Computed values

## Si3N4/GaN structure with polar interfaces, N atom (bonded to 3 Si at 1.75 to 1.95 Å; 2.4 Å from the defect's centre; 3.6 Å into the amorphous Si3N4 from the interface at the N face (000-1) of GaN) at interstitial H (charge +1; 1.9 Å into the amorphous Si3N4 from the interface at the N face (000-1) of GaN) in a stack
PBEsol ΔSCF on HSE06 geometries results
remark: atoms' shifts narrowly missed their lab check; one small model of the interface
ΔEB(N 1s) relative to the same atom in the defect-free system: 0.80 eV
N 1s initial-state shift referenced to the same atom without the defect: 0.92 eV
final-state (screening) contribution to the N 1s binding energy shift relative to the same atom in the defect-free structure: -0.12 eV

## h-BN (P63/mmc), Be on B's site next to interstitial H, at the measured lattice, charge 0, atom: N with 1 H at 1.03 Å, 2 B at 1.48 Å and 1 Be at 1.65 Å, 1.0 Å from the defect
HSE06 ΔSCF on r2SCAN geometries results
remark: such values missed their lab check
N 1s core-electron binding energy shift (ΔCEBE) relative to the pristine lattice: 1.32 eV

## hydroxylated monoclinic ZrO2(-111), with 4.5 bridging OH per nm², N atom (bonded to 2 C and Zr, and to Zr of the surface; one of 2 alike) of intact adsorbed Zr(NMe2)4, coverage 0.75 per nm²
PBEsol ΔSCF on r2SCAN+rVV10 geometries results
remark: not checked against measurements; a bond of the surface opens
N 1s binding energy shift with respect to N bound to 2 C and one Zr in gas-phase TDMAZr: -0.44 eV

## non-crystalline HfO2 carrying 6.7 OH per nm² of surface, N atom (bonded to 2 C and Mo; accepting an H bond from O) of intact adsorbed Mo(NMe2)4, adsorbate coverage of 0.84 per nm²
r2SCAN ΔSCF on r2SCAN+rVV10 geometries results
remark: not checked against measurements; one small patch, and a learned potential made the glass; a lower magnetic state wasn't used; at best metastable, as a reacted form is lower
N 1s core-level shift (CLS) vs. N bonded to 2 C and Mo in gas-phase Mo(NMe2)4: -0.87 eV
initial-state part of the N 1s shift (relative to N bonded to 2 C and Mo in gaseous Mo(NMe2)4): -0.09 eV
final-state (screening) part of the N 1s shift (relative to N bonded to 2 C and Mo in gaseous Mo(NMe2)4): -0.78 eV

## pristine p(2×2)-reconstructed Si(100) with buckled dimers, N atom (bonded to C and Ta) of intact adsorbed Ta(NtBu)(NEt2)3, adsorbate coverage of 0.42 per nm²
r2SCAN ΔSCF on r2SCAN+rVV10 geometries results
remark: not checked against measurements; at best metastable, as a reacted form is lower
core-level N 1s binding-energy shift (relative to N bonded to C and Ta in gaseous Ta(NtBu)(NEt2)3): 0.76 eV
initial-state part of the N 1s shift (relative to N bonded to C and Ta in gaseous Ta(NtBu)(NEt2)3): 2.24 eV
final-state (screening) part of the N 1s shift (relative to N bonded to C and Ta in gaseous Ta(NtBu)(NEt2)3): -1.48 eV

## pseudomorphic Al0.25Ga0.75N layer on a GaN(0001) substrate, N atom (bonded to 4 Ga at 1.86 to 2.01 Å; 3.2 Å from the defect's centre; 6.1 Å into the GaN from the interface at the N face (000-1) of GaN) at an N vacancy (charge +3; 6.2 Å into the GaN from the interface at the N face (000-1) of GaN) in a stack
PBEsol ΔSCF on HSE06 geometries results
remark: atoms' shifts narrowly missed their lab check; one small model of the interface; the alloy is an ordered stand-in
ΔEB(N 1s) relative to the same atom in the defect-free system: 1.13 eV
N 1s initial-state shift referenced to the same atom without the defect: 1.27 eV
final-state (screening) contribution to the N 1s binding energy shift relative to the same atom in the defect-free structure: -0.14 eV

## bare, unpassivated amorphous InGaZnO4, N atom (in C4H12HfN2; bonded to 2 C and Hf, and to Zn of the surface) of the adsorbed product of the step Hf(NMe2)3* → Hf(NMe2)2* + NMe2* (earlier: Hf(NMe2)4 dissociates at its bond to NMe2), adsorbate coverage of 0.86 per nm²
HSE06 ΔSCF on r2SCAN+rVV10 geometries results
remark: not checked against measurements; one small patch, and a learned potential made the glass; the product may have lower forms
N 1s core-level shift with respect to N bound to 2 C and Hf in gas-phase Hf(NMe2)4: 1.14 eV

## β-trisilicon tetranitride, Hf-Hf pair (Hf_Si–Hf_Si), charge 0, atom: N with 1 Si at 1.67 Å and 2 Hf at 1.98 Å, 2.0 Å from the defect
HSE06 ΔSCF on r2SCAN geometries results
remark: such values missed their lab check
N 1s binding energy shift with respect to the corresponding site in the pristine bulk: -1.22 eV
N 1s binding energy minus its site-averaged value in the defect-free lattice: -1.11 eV

## pristine Rh(111), N atom (bonded to 2 C and Al, and to Rh of the surface; one of 3 alike) of intact adsorbed Al(NMe2)3, adsorbate coverage of 1.01 per nm²
r2SCAN ΔSCF on r2SCAN+rVV10 geometries results
remark: not checked against measurements
core-level N 1s binding-energy shift (relative to N bonded to 2 C and Al in gaseous Al(NMe2)3, after adding the adsorbate-free surface's work function): 0.31 eV
initial-state part of the N 1s shift (relative to N bonded to 2 C and Al in gaseous Al(NMe2)3, after adding the adsorbate-free surface's work function): 3.01 eV
final-state (screening) part of the N 1s shift (relative to N bonded to 2 C and Al in gaseous Al(NMe2)3, after adding the adsorbate-free surface's work function): -2.70 eV

## pristine wurtzite ZnO(10-10), N atom (in C2H6N; bonded to 2 C, and to 2 Zn of the surface) of the adsorbed product of the step Sn(NMe2)4 → Sn(NMe2)3* + NMe2*, adsorbate coverage of 0.75 per nm²
HSE06 ΔSCF on r2SCAN+rVV10 geometries results
remark: not checked against measurements; the product may have lower forms
N 1s BE shift vs. N bonded to 2 C and Sn in Sn(NMe2)4(g): -0.43 eV

## AlN(0001), with OH on three in four of the top Al atoms and H2O on the rest, N atom (in C8H26HfN4; bonded to H, 2 C and Hf; donating an H bond to O; one of 2 alike) of reacted Hf(NMe2)4 (turned into C8H26HfN4 (with H2 from the slab, on O)), coverage 1.00 per nm²
PBEsol ΔSCF on r2SCAN+rVV10 geometries results
remark: not checked against measurements; the slab has an unscreened polarization field; the surface is metastable, as it has a lower form; other products may be lower
N 1s core-level shift with respect to N bound to 2 C and Hf in gas-phase Hf(NMe2)4: 2.06 eV

## SiO2-covered Si3N4, N atom (bonded to 1 B at 1.49 Å and 2 Si at 1.77 Å; bonded to the added B; 5.2 Å into the amorphous Si3N4 from the interface) at a Si dangling bond (backed by three N) with B in place of the Si (charge -2; 6.6 Å into the amorphous Si3N4 from the interface) in a stack
r2SCAN ΔSCF on HSE06 geometries results
remark: atoms' shifts narrowly missed their lab check; one small model of the interface; its carriers may lie in a trap of the stack's own
N 1s core-electron binding energy shift (ΔCEBE), zeroed at the interior average of the amorphous Si3N4 film without the defect: -0.86 eV

## pristine W(110), N atom (in C8H21N2Si; bonded to 2 C and Si) of reacted SiH2(NEt2)2 (split into C8H21N2Si (on W) and H (on W)), adsorbate coverage of 0.67 per nm²
PBEsol ΔSCF on r2SCAN+rVV10 geometries results
remark: not checked against measurements; other products may be lower
core-level N 1s binding-energy shift (relative to N bonded to 2 C and Si in gaseous SiH2(NEt2)2, after adding the adsorbate-free surface's work function): -0.30 eV

## La2O3(0001) (hexagonal, hydroxylated, 10.0 OH/nm²), N atom (in C6H17HfN2O; bonded to 2 C and Hf; accepting an H bond from O; one of 2 alike) of the adsorbed product of the step O-Hf(NEtMe)3* + H2O → O-Hf(NEtMe)2(OH)* + HNEtMe (earlier: Hf(NEtMe)4 binds at O-H and loses NEtMe as HNEtMe), adsorbate coverage of 0.83 per nm²
r2SCAN ΔSCF on r2SCAN+rVV10 geometries results
remark: not checked against measurements; one of several forms of this termination; the surface is metastable, as it has a lower form; the product may have lower forms; a little less sure, as it converged slowly
N 1s core-electron binding energy (CEBE) relative to that of N with 2 C and one Hf as bonded neighbors in the free TEMAH molecule: -1.80 eV
screening part of the N 1s CLS (ref. N bonded to 2 C and Hf in TEMAH gas): -0.68 eV

## H-terminated Ge(100)-(2×1) (one H per dimer atom), N atom (in C9H17N2Zr; bonded to 2 C and Zr; one of 2 alike) of the adsorbed product of the step Ge-H* + ZrCp(NMe2)3 → Ge-Zr(C5H5)(NMe2)2* + HNMe2, adsorbate coverage of 0.78 per nm²
r2SCAN ΔSCF on r2SCAN+rVV10 geometries results
remark: not checked against measurements; the product may have lower forms
N 1s BE shift relative to the average over 3 N atoms with 2 C and one Zr neighbor in free ZrCp(NMe2)3 molecules: -0.10 eV
initial-state part of the N 1s shift (relative to N bonded to 2 C and Zr in gaseous ZrCp(NMe2)3, a mean over 3 such atoms): 1.26 eV
final-state (screening) part of the N 1s shift (relative to N bonded to 2 C and Zr in gaseous ZrCp(NMe2)3, a mean over 3 such atoms): -1.36 eV

## α-cristobalite SiO2(101) surface with 4.9 single silanol groups per nm², N atom (in C4H11N2Sb; bonded to 2 C and Sb) of the adsorbed product of the step O-Sb(NMe2)2* + H → O-Sb(NMe2)(NMeCH2)* + H2 (earlier: Sb(NMe2)3 binds at O-H and loses NMe2 as HNMe2), adsorbate coverage of 0.61 per nm²
HSE06 ΔSCF on r2SCAN+rVV10 geometries results
remark: not checked against measurements; the product may have lower forms; less sure, as electrons probably drifted into a level that the hole pulls down
core-level N 1s binding-energy shift (relative to N bonded to 2 C and Sb in gaseous Sb(NMe2)3): 1.20 eV

## hafnium zirconate (Pc), N-La pair (N_O–La_Zr), polar orthorhombic phase, Hf and Zr in alternate (001) planes, charge 0, on the O site with 2 Zr at 2.04 to 2.16 Å and 1 Hf at 2.13 Å, atom: N with 1 O at 1.54 Å, 2 Zr at 2.12 to 2.82 Å, 1 Hf at 2.14 Å and 1 La at 2.44 Å, part of the defect
PBEsol ΔSCF on r2SCAN geometries results
remark: such values missed their lab check
N 1s core-level shift with respect to N_O in the -1 charge state: 2.59 eV

## wurtzite GaN (P63mc), F on N's site next to Sc on Ga's site, charge +2, atom: N with 3 Ga at 1.94 to 1.96 Å and 1 Sc at 2.05 Å, 2.0 Å from the defect
PBEsol ΔSCF on r2SCAN geometries results
remark: such values missed their lab check
N 1s core-electron binding energy shift (ΔCEBE) relative to the pristine lattice: 0.42 eV

## bare (111) face of Cu2O, N atom (in C8H21N2Si; bonded to 2 C and Si, and to Cu of the surface) of reacted SiH2(NEt2)2 (split into C8H21N2Si (on Cu and O) and H (on Cu)), adsorbate coverage of 0.81 per nm²
PBEsol ΔSCF on r2SCAN+rVV10 geometries results
remark: not checked against measurements; another termination may be more stable; the surface is metastable, as it has a lower form; includes a rearrangement of the slab; other products may be lower
ΔEB(N 1s) vs. N bonded to 2 C and Si in gas-phase SiH2(NEt2)2: 1.23 eV

## clean (101)-oriented anatase-type TiO2 surface, N atom (in C4H12HfN2; bonded to 2 C and Hf) of the adsorbed product of the step Hf(NMe2)3* → Hf(NMe2)2* + NMe2* (earlier: Hf(NMe2)4 dissociates at its bond to NMe2), adsorbate coverage of 0.86 per nm²
HSE06 ΔSCF on r2SCAN+rVV10 geometries results
remark: not checked against measurements; the product may have lower forms
N 1s core-level shift with respect to N bound to 2 C and Hf in gas-phase Hf(NMe2)4: -0.02 eV

## SiO2/GaN structure with polar interfaces, N atom (bonded to 4 Ga at 1.88 to 1.98 Å; 2.8 Å from the defect's centre; 1.4 Å into the GaN from the interface at the Ga face (0001) of GaN) at an O vacancy with added F (charge +1; 1.0 Å into the amorphous SiO2 from the interface at the Ga face (0001) of GaN) in a stack
PBEsol ΔSCF on HSE06 geometries results
remark: atoms' shifts narrowly missed their lab check; one small model of the interface
ΔEB(N 1s) relative to the same atom in the defect-free system: 1.08 eV
N 1s initial-state shift referenced to the same atom without the defect: 1.16 eV
final-state (screening) contribution to the N 1s binding energy shift relative to the same atom in the defect-free structure: -0.08 eV

## hydroxylated α-Al2O3(1-102), with 4.1 terminal OH and 4.1 bridging OH per nm², N atom (bonded to 2 H and C, and to Al of the surface; donating 2 H bonds to O) of intact adsorbed aniline, coverage 0.82 per nm²
HSE06 ΔSCF on r2SCAN+rVV10 geometries results
remark: not checked against measurements
N 1s CLS vs. N bonded to 2 H and C in gaseous benzenamine: -0.67 eV

## pristine Mo(110), N atom (bonded to 2 C and Al, and to Mo of the surface; one of 3 alike) of intact adsorbed Al(NMe2)3, adsorbate coverage of 0.89 per nm²
r2SCAN ΔSCF on r2SCAN+rVV10 geometries results
remark: not checked against measurements
core-level N 1s binding-energy shift (relative to N bonded to 2 C and Al in gaseous Al(NMe2)3, after adding the adsorbate-free surface's work function): 0.03 eV
initial-state part of the N 1s shift (relative to N bonded to 2 C and Al in gaseous Al(NMe2)3, after adding the adsorbate-free surface's work function): 2.47 eV
final-state (screening) part of the N 1s shift (relative to N bonded to 2 C and Al in gaseous Al(NMe2)3, after adding the adsorbate-free surface's work function): -2.44 eV

## 4H-SiC (P63mc), N on C's site next to Si on C's site, 4H polytype, charge -1, on the C site with 4 Si at 1.89 Å and the C site with 4 Si at 1.88 to 1.90 Å, atom: N with 4 Si at 1.78 to 2.14 Å, part of the defect
HSE06 ΔSCF on r2SCAN geometries results
remark: such values missed their lab check
N 1s core-level shift with respect to N_C in the +1 charge state: -2.43 eV

## Si3N4/Al0.25Ga0.75N structure with polar interfaces, N atom (bonded to 1 Si at 1.78 Å, 1 Al at 1.92 Å and 2 Ga at 1.99 to 2.07 Å; 0.0 Å from the defect's centre; 0.6 Å into the Al0.25Ga0.75N from the interface at the N face (000-1) of Al0.25Ga0.75N) at an N dangling bond (backed by two Ga and one Al) (charge +1; 0.6 Å into the Al0.25Ga0.75N from the interface at the N face (000-1) of Al0.25Ga0.75N) in a stack
PBEsol ΔSCF on HSE06 geometries results
remark: atoms' shifts narrowly missed their lab check; one small model of the interface; the defect has rebonded away from its first site
ΔEB(N 1s) relative to the same atom in the defect-free system: 0.21 eV
N 1s initial-state shift referenced to the same atom without the defect: 0.56 eV
final-state (screening) contribution to the N 1s binding energy shift relative to the same atom in the defect-free structure: -0.35 eV

## non-crystalline Ta2O5 carrying 4.7 OH per nm² of surface, N atom (in C4H12N2Ti; bonded to 2 C and Ti; one of 2 alike) of the adsorbed product of the step O-H* + O-Ti(NMe2)3* → (O)2Ti(NMe2)2* + HNMe2 (earlier: Ti(NMe2)4 binds at O-H and loses NMe2 as HNMe2), adsorbate coverage of 0.79 per nm²
PBEsol ΔSCF on r2SCAN+rVV10 geometries results
remark: not checked against measurements; one small patch, and a learned potential made the glass; the surface is metastable, as it has a lower form; the product may have lower forms
N 1s BE shift (ref. N bonded to 2 C and Ti in TDMAT gas): -0.52 eV

## Al2SiO5 on GaN(0001), N atom (bonded to 4 Ga at 1.89 to 2.04 Å; 1.9 Å from the defect's centre; 1.5 Å into the GaN from the interface at the Ga face (0001) of GaN) at a Ga dangling bond (backed by three N) (charge +1; 1.2 Å into the GaN from the interface at the Ga face (0001) of GaN) in a stack
HSE06 ΔSCF results
remark: atoms' shifts narrowly missed their lab check; one small model of the interface
N 1s XPS chemical shift relative to the average binding energy inside defect-free GaN: 1.05 eV

## gallium(III) arsenide, Sn-N pair (Sn_Ga–N_As), charge -1, atom: N with 3 Ga at 1.93 to 1.94 Å, part of the defect
HSE06 ΔSCF on r2SCAN geometries results
remark: such values missed their lab check; one k-point can split like atoms by about 0.3 eV
N 1s core-level shift with respect to N_As in the 0 charge state: -1.75 eV

## Al2O3/GaN(0001) interface, N atom (bonded to 4 Ga at 1.89 to 1.96 Å; 3.4 Å from the defect's centre; 1.6 Å into the GaN from the interface at the Ga face (0001) of GaN) at an N vacancy with added F (charge 0; 0.4 Å into the GaN from the interface at the Ga face (0001) of GaN) in a stack
HSE06 ΔSCF results
remark: atoms' shifts narrowly missed their lab check; one small model of the interface; the glass has partly ordered
N 1s XPS chemical shift relative to the average binding energy inside defect-free GaN: 0.22 eV

## Si0.5Ge0.5(100) passivated with OH on the Si end and H on the Ge end of every dimer, switching sides from one dimer to the next in the row, N atom (in F2N; bonded to 2 F, and to Ge of the surface) of reacted NF3 (split into F2N (on Ge) and F (on Si)), adsorbate coverage of 0.82 per nm²
r2SCAN ΔSCF on r2SCAN+rVV10 geometries results
remark: not checked against measurements; one random arrangement of the alloy; other products may be lower; less sure, as electrons probably drifted into a level that the hole pulls down
ΔEB(N 1s) relative to N bound to 3 F in NF3(g): -7.99 eV
final-state term of ΔBE(N 1s) vs. gas-phase NF3 (reference N bonded to 3 F): -3.83 eV